AlCd₂AgO₄(100) slab in I4̄2m, No. 121, 12.6 Å film by LDA (remark: doubtful: the gap is so narrow that the bands may be crossed or inverted) -> computed band gap 0.07 eV
Ru₂NaKO₆(001) slab in C2/c, No. 15, 13.7 Å film by HSE06 (remark: not the ground state; doubtful: the cells may be in different spin or electronic states, so their differences needn't come from the stated change) -> electron affinity 3.89 eV
Ru2Si, (010) film, about 8 Å thick, with Pd for the outermost Ru by HSE12 -> density of states within about 0.2 eV of the Fermi level 0.308 states/eV per atom
InAg₄Au(100) slab in Cmmm, No. 65, 8.2 Å film by GGA-PBEsol -> surface energy 1.07 J/m2
MgCa₂BaSi₂O₈ in P3̄, No. 147 by AM05 (remark: doubtful) -> hole mass (harmonic mean over directions) 3.480 m_e
Rh₂SrAs₂(001) slab in P2₁/c, No. 14, 16.7 Å film by N12 -> work function 3.81 eV
AgBrCl in P2₁/m, No. 11, two-dimensional structure, 2 layers by HSE06+D3(BJ) -> work function 6.91 eV
Cs2SiH2F4 in C2/m by r²SCAN -> mean electron mass 0.75 m_e
Cu₂TlCsCl₄(100) slab in I222, No. 23, 18.4 Å film by r²SCAN -> ionization energy 5.35 eV
Zr2Ti2CrN5 in I4mm, (110) surface, 8.7 Å film by HSE06 (remark: not the ground state) -> work function 2.32 eV
Ru₂Sc₃Mg in P4/mmm, No. 123, nickel atom occupying a ruthenium lattice site, 1 in 8 by r²SCAN+rVV10 -> substitution energy 0.31 eV
Hf₃Se₂ in I4/mmm, No. 139 by HSE06+D3(BJ) -> computed band gap 0.00 eV
Al₄InAs₃Sb₂(100) slab in Imm2, No. 44, 8.4 Å film by HSE12s (remark: doubtful: it includes the strain energy of another functional's geometry) -> surface energy 0.67 J/m2
LaY3Ru4Pb4Si4 in Cm by HSEsol -> volume 20.6 Å³/atom
TiScN in Pnma, No. 62 by r²SCAN -> lattice constant a 5.338 Å, lattice constant b 3.157 Å, lattice constant c 10.16 Å, density 4.145 g/cm³, mean distance to the nearest neighbour 2.097 Å, shortest distance between two atoms 2.049 Å
Pd2CuSn in P4/mmm, As substituting for Sn, 1 in 8 by r²SCAN -> substitution energy 0.91 eV
MoLa₂O₆ in I4₁/acd, No. 142, cobalt atom occupying a molybdenum lattice site, 1 in 4 by r²SCAN+rVV10 (remark: doubtful: it includes the strain energy of another functional's geometry) -> substitution energy 7.93 eV
BiScSb₂Se₆ in Cm, No. 8 by HISS -> computed smallest direct gap 1.489 eV, hole mass (harmonic mean over directions) 0.493 m_e
Cs2IrClBr5 in I4mm, neutral Cl-on-Br antisite (site 2 of 2), 36-atom cell by GGA-PBEsol -> density of states within about 0.4 eV of the Fermi level 0.678 states/eV per atom, spin polarisation near the Fermi level -28.50 %, net spin moment of the cell 3.951 μB, largest spin moment on one atom 0.524 μB
SrB2MnO6 in R-3, Se substituting for O, 1 in 24 by WC -> net spin moment of the cell 12 μB, largest spin moment on one atom 2.799 μB
Ni₂Co₅Ge₄ in P3m1, No. 156 by r²SCAN -> density of states within about 0.4 eV of the Fermi level 0.614 states/eV per atom, spin polarisation near the Fermi level -32.27 %, largest spin moment on one atom 1.985 μB
IrPtGe4 in I41/amd by HSE06 -> density of states within about 0.4 eV of the Fermi level 0.201 states/eV per atom
Ca2Rh in I4/mcm, (101) surface, 11.5 Å film by r²SCAN+SOC -> density of states within about 0.2 eV of the Fermi level 0.591 states/eV per atom
ZnPt₄Hf₂Mg(101̄0) slab in R3̄m, No. 166, 6.5 Å film by r²SCAN -> surface energy 1.65 J/m2